First-principles data

HSE predicts that Na2HgF4 (Cmmm, orthorhombic) has a formation energy of -2.20 eV/atom.